Q: What does DFT (LDA) give for FeCu<sub>3</sub>Ni<sub>3</sub> (space group I4mm, #107)?
A: The electronic DOS in a window of about ±0.2 eV centered on the Fermi energy is 1.075 states/eV per atom, the spin polarisation in the vicinity of the Fermi level is -29.73 % and the largest atomic spin magnetic moment is 2.269 μ_B.

Task: estimate the HSE12s result for zirconium monosulfide (space group P4/nmm, #129) ([100] axis strained uniaxially by -2%).
Answer: electronic DOS in a window of about ±0.2 eV centered on the Fermi energy 0.487 states/eV per atom and mean Fermi velocity ⟨v<sub>F</sub>⟩ 5.791 10⁵ m/s

Q: What does DFT-r2SCAN give for Co<sub>2</sub>Cu<sub>3</sub>Ni<sub>3</sub> (space group Pm, #6)?
A: The electronic DOS in a window of about ±0.2 eV centered on the Fermi energy is 0.701 states/eV per atom, the spin polarisation in the vicinity of the Fermi level is -57.61 % and the largest atomic spin magnetic moment is 2.045 μ_B.

Q: What does PBEsol+SOC give for GdCdGa (space group P63/mmc)?
A: The electronic DOS in a window of about ±0.2 eV centered on the Fermi energy is 0.639 states/eV per atom, the largest atomic spin magnetic moment is 6.856 μ_B and the highest atom-resolved orbital moment m<sub>L</sub> in absolute value is 0.064 μ_B.

Task: estimate the DFT-r2SCAN result for Mn7CuN2 (space group P4/mmm).
Answer: electronic DOS in a window of about ±0.2 eV centered on the Fermi energy 0.499 states/eV per atom, spin polarisation in the vicinity of the Fermi level 44.54 % and largest atomic spin magnetic moment 3.054 μ_B

Q: What does r²SCAN+rVV10 give for ZnGa2HfO6 (space group P-6m2)?
A: The electronic DOS in a window of about ±0.2 eV centered on the Fermi energy is 0.104 states/eV per atom.

Q: What does revTPSS give for MgTaCo<sub>4</sub>Ga<sub>2</sub> (space group P4/mmm, #123)?
A: The electronic DOS in a window of about ±0.2 eV centered on the Fermi energy is 0.525 states/eV per atom, the spin polarisation in the vicinity of the Fermi level is 66.95 % and the largest atomic spin magnetic moment is 0.390 μ_B.

Task: estimate the DFT-PBEsol result for TiCoNi<sub>2</sub> (space group P4/mmm, #123) (+2% (001) biaxial strain, out-of-plane dimension fixed).
Answer: electronic DOS in a window of about ±0.2 eV centered on the Fermi energy 0.833 states/eV per atom, mean Fermi velocity ⟨v<sub>F</sub>⟩ 1.929 10⁵ m/s, spin polarisation in the vicinity of the Fermi level -63.39 %, largest atomic spin magnetic moment 0.613 μ_B, E<sub>MAE</sub> (easy axis > 0) -0.010 meV per atom and magnetocrystalline anisotropy constant K (K > 0 for an easy axis) -0.136 MJ/m³

Q: What does DFT (LDA) give for NpRh<sub>2</sub>Ge<sub>2</sub> (space group I4/mmm, #139) ([001] axis strained uniaxially by +1.5%)?
A: The electronic DOS in a window of about ±0.2 eV centered on the Fermi energy is 2.074 states/eV per atom, the spin polarisation in the vicinity of the Fermi level is 76.99 %, the largest atomic spin magnetic moment is 3.542 μ_B, the E<sub>strained</sub> − E<sub>unstrained</sub> is 1.979 meV per atom and the applied uniaxial stress (σ > 0 for tension) is 2.766 GPa.

Task: estimate the TPSS result for PdSn<sub>4</sub> (space group Ccce, #68) (+3% (001) biaxial strain, out-of-plane dimension fixed) (remark: doubtful).
Answer: electronic DOS in a window of about ±0.2 eV centered on the Fermi energy 0.441 states/eV per atom

Task: estimate the DFT-HSE06 result for Al₅IrNiRu₃ (space group P4mm).
Answer: electronic DOS in a window of about ±0.2 eV centered on the Fermi energy 0.266 states/eV per atom

Q: What does vdW-DF3-opt1 give for Ge<sub>2</sub>CdBi<sub>2</sub> (space group I4/mmm, #139)?
A: The electronic DOS in a window of about ±0.2 eV centered on the Fermi energy is 0.447 states/eV per atom.

Task: estimate the TASK result for ordered MnIr<sub>2</sub>Ga<sub>0.5</sub>Al<sub>0.5</sub> (space group P4/mmm, #123).
Answer: electronic DOS in a window of about ±0.2 eV centered on the Fermi energy 0.460 states/eV per atom, spin polarisation in the vicinity of the Fermi level 73.32 % and largest atomic spin magnetic moment 3.984 μ_B

Task: estimate the DFT-r2SCAN result for Co<sub>3</sub>Si (space group P6<sub>3</sub>/mmc, #194) ([0001] axis strained uniaxially by +2%).
Answer: electronic DOS in a window of about ±0.2 eV centered on the Fermi energy 0.919 states/eV per atom, E<sub>strained</sub> − E<sub>unstrained</sub> 5.719 meV per atom and applied uniaxial stress (σ > 0 for tension) 8.808 GPa

Task: estimate the vdW-DF2 result for FePt<sub>4</sub>Ni<sub>4</sub> (space group I4/mmm, #139) ([100] axis strained uniaxially by -2.4%).
Answer: electronic DOS in a window of about ±0.2 eV centered on the Fermi energy 0.967 states/eV per atom, spin polarisation in the vicinity of the Fermi level -19.45 % and largest atomic spin magnetic moment 2.834 μ_B

Task: estimate the r²SCAN+D3(BJ) result for Mo<sub>2</sub>ReSSe<sub>5</sub> (space group Cm, #8) (pressure: 2 GPa).
Answer: electronic DOS in a window of about ±0.2 eV centered on the Fermi energy 0.465 states/eV per atom

Q: What does WC give for δ-Pd<sub>2</sub>Al<sub>3</sub>?
A: The electronic DOS in a window of about ±0.2 eV centered on the Fermi energy is 0.233 states/eV per atom.

Task: estimate the DFT-r2SCAN result for Pb<sub>4</sub>HgSe<sub>2</sub>Te<sub>3</sub> (space group I4mm, #107).
Answer: electronic DOS in a window of about ±0.2 eV centered on the Fermi energy 0.358 states/eV per atom

Q: What does rev-vdW-DF2 give for molybdenum oxydibromide (space group C2/m, #12) ((100)-plane biaxial strain: +3.6%)?
A: The electronic DOS in a window of about ±0.2 eV centered on the Fermi energy is 0.442 states/eV per atom, the E<sub>strained</sub> − E<sub>unstrained</sub> is 40.94 meV per atom and the average in-plane stress (tensile positive) is 7.952 GPa.

Q: What does DFT-PBEsol give for CdSr2IrO5 (space group Immm)?
A: The electronic DOS in a window of about ±0.2 eV centered on the Fermi energy is 0.349 states/eV per atom.

Q: What does r²SCAN-L give for V<sub>5</sub>RhIn<sub>2</sub> (space group P-4m2, #115) (+1.5% shear deformation between [100] and [001])?
A: The electronic DOS in a window of about ±0.2 eV centered on the Fermi energy is 0.723 states/eV per atom.

Q: What does LAK give for Mo<sub>3</sub>Cr<sub>2</sub> (space group P4/mmm, #123) ([001] axis strained uniaxially by +2.4%)?
A: The electronic DOS in a window of about ±0.2 eV centered on the Fermi energy is 0.522 states/eV per atom.

Q: What does MN12-SX give for MgTaIr<sub>2</sub> (space group Fm-3m, #225)?
A: The electronic DOS in a window of about ±0.2 eV centered on the Fermi energy is 0.640 states/eV per atom and the mean Fermi velocity ⟨v<sub>F</sub>⟩ is 5.463 10⁵ m/s.

Task: estimate the DFT-PBEsol result for SrCa3Ag4 (space group P3m1).
Answer: electronic DOS in a window of about ±0.2 eV centered on the Fermi energy 0.582 states/eV per atom